Task: estimate the PBEsol result for PtAg (space group #141).
Answer: theoretical E<sub>gap</sub> 0.0 eV

Task: estimate the PBEsol result for Cu (under biaxial strain of +1.6% in the (001) plane, other dimensions fixed).
Answer: theoretical E<sub>gap</sub> 0.0 eV
In experiments on unstrained Cu (Fm-3m), the band gap is 0 eV (a metal, no gap).